Simulation summary

Formula  Space group  System  Theory  Remark  Result  experiment
amorphous InGaZnO₄ with a low mass density of 5.53 g cm⁻³  -  O atom (neighbours Ga at 1.84 Å (which has 3 O), Zn at 1.94 Å (4 O), Zn at 1.95 Å (4 O), Zn at 2.36 Å (5 O); 3.33 Å from the defect) at an O vacancy (charge 0; the missing O was bonded to 2 Ga and 3 Zn; nearest metals Zn at 1.7 Å, Ga at 1.7 Å, Ga at 2.3 Å, Zn at 2.4 Å and Zn at 2.5 Å), broadened by 1 eV, energy scale aligned to the experimental peak of ZnO  LAK with a full core hole on r2SCAN geometries  not checked against measurements; a learned potential made the glass  maximum cross-section σ_max of the 1st of 2 O K-edge absorption peaks 1.02 Mb; O K-edge XAS peak cross-section (peak 2 of 2) 0.76 Mb  -
gaseous RhCp(py)  -  name: (cyclopentadienyl)(pyridine)rhodium  r2SCAN-D4//ωB97X-D3(BJ)  not checked against measurements; lacks the spin-orbit correction  vertical photodetachment energy of the anion in its rearranged form 1.75 eV  -
the reaction NH3* → NH2* + H* on Mo(110) precovered with 1.7 (Cp) per nm²  -  1.75 nm² cell  harmonic transition-state theory on rev-vdW-DF2  this method missed its lab check on clean surfaces' barriers; any barrier to entering the layer is left out  log10(reaction probability per collision from the gas) at 300 °C, site blocking by the layer ignored -0.9  -
ring opening of cyclic C6* to a C6* chain on the Ru(101̄5) surface  -  chain-C6: a chain of bare carbon atoms, ring-C6: a ring of bare carbon atoms  harmonic transition-state theory on r2SCAN+rVV10//rev-vdW-DF2  the same calculation in rev-vdW-DF2 missed its lab check on barriers  decadic logarithm of the forward rate coefficient in s⁻¹ at 200 °C 9.7; decadic logarithm of the forward rate coefficient in s⁻¹ at 300 °C 10.3; decadic logarithm of the forward rate coefficient in s⁻¹ at 400 °C 10.8; log₁₀ of the backward rate constant kb (s⁻¹) at 300 °C -6.3  -
alpha-MoSi2  I4/mmm  Ga on Mo's site  PBEsol  not checked against measurements  Ω_rel 5.1 Å^3; slope of the defect formation energy versus biaxial strain in the (001) plane (tensile positive) -204 meV/%; strain derivative of the defect formation energy under uniaxial tension along [100] -76 meV/%  -
a-Si₃N₄ slab terminated by NH₂ (4.3 nm⁻²) and NH (4.3 nm⁻²)  -  p-toluidine adsorbed, lateral cell area 1.16 nm², under 10 Pa of gas  transition-state theory on optB88-vdW//r2SCAN+rVV10  not checked against measurements; one patch of a glass that a learned potential made; the slab has a lower form  log10 θ_mol,eq (fractional, non-reactive) at 250 °C -5.2  -
m-ZrO₂(1̄11) hydroxylated with 4.5 bridging OH nm⁻²  -  ethanol adsorbed, simulation cell cross-section 1.33 nm²  transition-state theory on optB88-vdW//r2SCAN+rVV10  not checked against measurements; includes a rearrangement of the surface  Arrhenius E_des for intact molecular desorption at 250 °C 1.26 eV; log10 of the molecular desorption rate constant in s⁻¹ at 150 °C 2.1; log10 of the molecular desorption rate constant in s⁻¹ at 250 °C 5.0; log10 of the molecular desorption rate constant in s⁻¹ at 350 °C 6.9; log10 of the molecular desorption rate constant in s⁻¹ at 450 °C 8.3  -
zinc-blende GaP  -  Hf_Ga defect, 1×10²⁰ cm⁻³ of defects in the +1 charge state, neglecting phonon-carrier scattering  PBEsol (partly with r2SCAN force constants) + T-matrix and Boltzmann transport  the same calculation in r2SCAN missed its lab check on dopants that give free carriers; from a small supercell, whose images affect the defect strongly  κ_lat at room temperature with the defects modeled as pure mass disorder 36.4 W m-1 K-1  -
amorphous In-Zn oxide (In:Zn = 1:5)  -  O atom (bonded to 1 In and 3 Zn; 3.27 Å from the defect) at an O vacancy (charge 0; the missing O was bonded to 4 Zn; nearest metals Zn at 1.5 Å, Zn at 1.8 Å, Zn at 2.0 Å, Zn at 2.4 Å and Zn at 3.2 Å)  LAK on r2SCAN geometries  such values missed their lab check; a learned potential made the glass  electric quadrupole coupling constant C_Q of the O-17 nucleus -1.85 MHz  -
the first transition state in the aqueous cleavage of the Al-O bond of [Al(OH)3-OSi(OH)3]⁻ (a cluster model of a silicate of Al) by HCl  -  3 further explicit waters, etchant at 1 mol/L, its parts already together, a path on which the metal first binds the new group; at this point: Al-Cl forms and H transfer  B3LYP-D4/C-PCM  -  Al(central)–O(leaving) bond length 1.905 Å; modulus of the imaginary frequency ωi 532 cm-1; aluminum–chlorine separation along the forming bond 2.629 Å; ∠(forming bond, bond to LG) 179 °  -
8-formula-unit CaTiO₃ perovskite supercell with 6 Hf substituted for Ti  -  single quasirandom supercell, lattice fixed at its zero-stress parameters, P1 symmetry, a ≤ b ≤ c in pseudocubic notation, single-domain state at 0 K  LDA  not checked against measurements; the cell is polar, so this may be a frozen ferroelectric's response; r2SCAN+rVV10 overestimates undoped CaTiO3's permittivity  dielectric constant along a between fields of ±1 MV/cm 51.9; a-axis polarisation induced by a field of 1 MV/cm in the less polarisable sense 4.48 μC/cm²; volumetric energy density on charging to 1 MV cm⁻¹ in the dielectrically stiffer sense along a 2.21 J/cm³; induced polarization P_ind (1 MV/cm, E ∥ a, softer sense) 4.53 μC/cm²; Wst (1 MV/cm, E ∥ a, softer sense) 2.24 J/cm³  -
rutile GeO₂  -  -  r2SCAN  -  unit-cell edge length a 4.421 Å; c-axis lattice parameter 2.888 Å  a = 4.394, c = 2.852 Å (rutile)
unsupported 6-cation-layer HfO₂ (101) slab cleaved from the tetragonal P42/nmc phase  -  hkl for a 3.6 × 3.6 × 5.2 Å cell, adsorbate-free, 2 Hf → Dy substitution + 1 O vacancy per 45 Å² cell, Dy in cation layer 2 (surface = 1)  one-shot HSE06 on r2SCAN+rVV10 orbitals and geometries  not checked against measurements; the doped film is only metastable; the k-mesh can miss a band edge; 4f levels left out  vacuum level on the side nearer the dopants minus the valence band edge energy 6.77 eV; E_vac − E_VBM at the far surface 7.90 eV; electron affinity (E_vac − EC), near-dopant face 1.60 eV; electron affinity (EA) at the face farther from the dopants 2.73 eV; theoretical bandgap (counting any surface states) 5.2 eV  -
electron-induced heterolytic cleavage SiF₃(OCH₂CF₃) → SiF₂(OCH₂CF₃)⁺ + F⁻ with isomerization of the cation in the gas phase  -  -  ωB97M-V//ωB97X-D3(BJ)  not checked against measurements  thermodynamic threshold (T = 0 K) 10.13 eV  -
cubic-derived (Fm-3m) HfO₂ (111) film with 8 layers of metal ions and vacuum on both sides  -  bare slab, symmetry preserved  r2SCAN+rVV10  this method missed its lab check; keeps its phase only while its symmetry is held  expansion (+) or contraction (−) of the 1–2 cation layer spacing relative to bulk (numbering starts at the outermost layer, both faces averaged) -1.5 %; expansion (+) or contraction (−) of the 2–3 cation layer spacing relative to bulk (numbering starts at the outermost layer, both faces averaged) 0.5 %; expansion (+) or contraction (−) of the 3–4 cation layer spacing relative to bulk (numbering starts at the outermost layer, both faces averaged) 0.1 %; expansion (+) or contraction (−) of the 4–5 cation layer spacing relative to bulk (numbering starts at the outermost layer, both faces averaged) 0.2 %  -
aqueous Si(GeH₃)₂(OH)-GeH₃ + OH⁻ reaction (Si–Ge cleavage, SiGe cluster model)  -  with 3 extra explicit water molecules and 1 M etchant, via an associative route  ωB97M-V/C-PCM//B3LYP-D4  this method missed its lab check  Gibbs free energy of the reactant complex relative to the separated reactants at 25 °C -17.1 kJ/mol; activation free energy from the separated reactants to the first transition state (Si–O bond formation) at 25 °C 32.2 kJ/mol; Gibbs free energy of the first intermediate (adduct) relative to the separated reactants at 25 °C -5.7 kJ/mol; Gibbs energy of the Si–Ge cleavage transition state (TS2) at 25 °C measured from the reactants at infinite separation -0.8 kJ/mol; free energy of intermediate 2, with the bond cleaved and a new group on the centre, relative to the isolated reactants at 25 °C -36.1 kJ/mol; ΔG‡ for H transfer via TS3 measured from the separated reactants at 25 °C -20.7 kJ/mol  -
thermal atomic layer deposition of PtSi from sequential PtF₆ and SiH₄ pulses on the silicon-terminated PtSi(011) surface (lattice parameters b < a < c)  -  doses: 10 Pa for 2 s then 100 Pa for 10 s, with 5 s purges  a mean-field microkinetic model on r2SCAN+rVV10//rev-vdW-DF2 (worse than guessing on published processes)  this model missed its lab check; some by-products' volatility is assumed; saturation is unsure, as dense layers rebuild the surface; a dose's limit may be the assumed depth at some temperatures; near this end, the outcome rests on a by-product's vapour pressure, which is very unsure  lowest deposition temperature within the ALD window, scanned from 50 to 400 °C 200 °C  -
dissociation of adsorbed NCHCHN into adsorbed CHCHN and N on the Al/Ni-terminated NiAl(110) surface  -  -  harmonic transition-state theory on r2SCAN+rVV10//rev-vdW-DF2  the same calculation in rev-vdW-DF2 missed its lab check on barriers  decadic logarithm of the forward rate coefficient in s⁻¹ at 200 °C -5.7; decadic logarithm of the forward rate coefficient in s⁻¹ at 300 °C -2.4; decadic logarithm of the forward rate coefficient in s⁻¹ at 400 °C -0.2; log10 of the reverse rate constant in s⁻¹ at 300 °C, per site at unit coverages -0.3  -
F at the Σ9 (114)[1-10] symmetric tilt grain boundary in fcc Rh  -  one solute atom per 1.23 nm²  PBEsol  only its sign in r2SCAN was checked against measurements; the fracture surfaces are metastable  Δ(2γ_int) per solute atom in the Rice-Wang model, solute in the as-cleaved position (negative = embrittling) -3.13 eV  -
a-Al₂O₃ (7.2 OH/nm²)  -  reaction Mo(CO)6 → Mo(CO)5* + CO at a full inhibitor layer of benzotriazole (bound by benzotriazole + OH* → C6H4N3* + H2O; 3.6 per nm²), less one molecule per cell,, simulation cell cross-section 1.11 nm²  ωB97M-V//r2SCAN+rVV10  not checked against measurements; one patch of a glass that a learned potential made; the slab has a lower form  ETS relative to the separated reactants 0.44 eV; barrier height measured from the adsorbed state 1.32 eV; reaction energy before product desorption, relative to the separated reactants 0.41 eV; E(separated products) − E(separated reactants) 0.51 eV  -
zinc-blende BP  F-43m  As on B's site  r2SCAN with HSE06 band edges  such peaks were too low in GaN  emission peak energy for radiative electron capture in charge state +2 0.89 eV  -
YNi4B  P6/mmm  r2SCAN structure  PBEsol + Boltzmann transport with a constant mean free path  the same calculation in r2SCAN missed its lab check; a component's sign depends on the scattering that is assumed; so anisotropic that a polycrystal's value can lie far from the mean  weak-field ordinary Hall coefficient at 295 K with the magnetic field along the a axis 0.584 ×10⁻¹⁰ m³/C; ordinary Hall coefficient R0 in the low-field limit (T = 295 K, H ∥ c, negative for electrons) 0.191 ×10⁻¹⁰ m³/C; ordinary RH at 295 K (low-field limit, directional average, negative if electron-like) 0.453 ×10⁻¹⁰ m³/C  -
reaction CF₂Br₂(g) + e⁻ → CFBr₂⁺(g) + F⁻(g) + e⁻  -  -  B2GP-PLYP-D3(BJ)//ωB97X-D3(BJ)  not checked against measurements  thermodynamic threshold (T = 0 K) 9.34 eV  -
bcc Mo(110) / about 10 Å of melt-quenched TaN / fcc Cu(111) junction  -  the lowest in energy of 3 small samples, listed from the bottom up, matched at 11:14 surface cells, strained by up to 1.7%, each crystal's close-packed rows turned from the last one's by 4°  RPBE  the same calculation in r2SCAN missed its lab check; a learned potential made the glass  unrelaxed work of separation at the weakest rigid cut 2.06 J/m^2; work of separation after relaxation at the weakest rigid cleavage plane 1.94 J/m^2; rigid-cut work of separation, lower Mo/TaN 4.53 J/m^2; unrelaxed Wad, TaN/upper Cu 2.67 J/m^2  -
TaI* + H* → Ta* + HI* on an Al-terminated Al₃Ta(110) slab  -  -  RPBE//rev-vdW-DF2  a lower minimum lies just before the saddle  Ea relative to separately adsorbed reactants 1.96 eV  -
a-InZnO (In:Zn = 2:1)  -  O atom (neighbours Zn at 1.97 Å (which has 4 O), In at 2.16 Å (7 O), In at 2.18 Å (5 O), In at 2.21 Å (5 O); 2.51 Å from the defect) at interstitial H (charge -1; as H on metal; nearest metals In at 1.9 Å, In at 1.9 Å, In at 3.0 Å, In at 3.1 Å and In at 3.4 Å)  r2SCAN  not checked against measurements; a learned potential made the glass; the structure isn't a minimum in HSE06; usually not the lowest form at this charge; without the cell's charged background, about 0.2 eV higher per unit of positive charge; with the core hole its sign may differ  initial-state O 1s core-level binding energy shift relative to the O average in the defect-free film -0.57 eV; change in the atom's initial-state O 1s binding energy on introducing the defect -0.65 eV  -
gas-phase reaction InH2(NMe2) → InH3 + MeN=CH2  -  -  transition-state theory on r2SCAN-D4//PBE0-D3(BJ)  not checked against measurements  log10[k∞(200 °C)/s⁻¹] -1.0; log10[k∞(300 °C)/s⁻¹] 1.5; log10[k∞(400 °C)/s⁻¹] 3.3  -
amorphous SiO2 with 4.1 OH per nm²  -  reaction O-H* + Hf(NMe2)4 → O-Hf(NMe2)3* + HNMe2 (Hf(NMe2)4 = tetrakis(dimethylamido)hafnium) at a full inhibitor layer of butyl(dimethylamino)dimethylsilane (bound by SiMe2(nBu)(NMe2) + H* → SiC6H15* + C2H7N; 2.1 per nm²), 1.45 nm² cell, gas at 10 Pa  transition-state theory on rev-vdW-DF2//r2SCAN+rVV10  not checked against measurements; from a constrained structure, not a true saddle; one patch of a glass that a learned potential made; the slab has a lower form; the true top may be higher; with estimated vibrations  Arrhenius parameter Ea for the rate constant from the adsorbed state at 250 °C 1.27 eV; log10 of the surface reaction rate constant relative to the adsorbed state, k in s⁻¹, T = 250 °C -2.4; log10 of the backward rate constant (s⁻¹) at 250 °C 2.1; log10 of the reactive sticking probability at 250 °C -14.9  -
gaseous La(NH2)⁻  -  anion of: amidolanthanum  ωB97M-V//ωB97X-D3(BJ)  -  multiplicity of the most stable spin state 2  -
removal of one chlorine atom from an isolated SiClI₂ molecule to leave SiI₂  -  -  B2GP-PLYP-D3(BJ)//ωB97X-D3(BJ)  not checked against measurements  bond dissociation energy at 0 K 2.95 eV  -
aqueous Si-Si bond oxidation reaction SiH₂(OH)-SiH₂F + H₂O₂ (cluster model of silicon)  -  with 3 extra water molecules treated explicitly, 1 mol L⁻¹ etchant, oxidation via a multistep mechanism  DLPNO-CCSD(T)/CBS//B3LYP-D4 plus ωB97M-V/SMD solvation  this method missed its lab check; in ωB97M-V/SMD it lies below a neighboring minimum, so is no barrier from that side  Gibbs free energy of the first transition state (Si-O bond formation and H transfer) relative to the separated reactants at 25 °C 46.2 kJ/mol  -
zinc-blende AlP  No. 216  Oᵢ defect, 1×10²⁰ cm⁻³ of defects in the -2 charge state, neglecting phonon-carrier scattering  HSE06 (partly with r2SCAN force constants) + T-matrix and Boltzmann transport  the same calculation in r2SCAN missed its lab check on dopants that give free carriers; the defect's scattering is probably a little low  suppression of the phonon thermal conductivity at room temperature 53 %; additional thermal resistivity at room temperature 11 m K/kW  -